optB88-vdW run on CdCuOS [P4/nmm] finished: average volume per atom = 17 Å³ per atom
r²SCAN run on SrPtPb3 [I4mm], P = 5 GPa finished: average volume per atom = 27 Å³ per atom
GGA-PBEsol run on Al4P3As [Amm2], -3% biaxial strain parallel to (010) finished: average volume per atom = 20 Å³ per atom
vdW-DF3-opt2 run on K2LaYO4 [P2/m] finished: average volume per atom = 17 Å³ per atom
MS0 run on Hf3TaCN3 [Pmmm] finished: average volume per atom = 11 Å³ per atom
HSE run on MgZn3S4 [P-43m] finished: average volume per atom = 21 Å³ per atom
OFR2 run on CaPb2WO6 [C2/m] finished: average volume per atom = 14 Å³ per atom
SevenNet-l3i5 (machine-learned potential) run on NdFe2Si2 [I4/mmm] finished: average volume per atom = 16 Å³ per atom
PET-OMat-S+D3(BJ) (machine-learned potential) run on elemental fluorine [I4/m] finished: average volume per atom = 17 Å³ per atom
PET-OMat-S (machine-learned potential) run on MgPb2Se3 [P-3m1], -1.2% biaxial strain in the (0001) plane finished: average volume per atom = 27 Å³ per atom
HSE run on Fr2ZnF5 [P4/mmm] finished: average volume per atom = 23 Å³ per atom
GGA-PBEsol run on Cd3MgTe4 [P-4m2] finished: average volume per atom = 34 Å³ per atom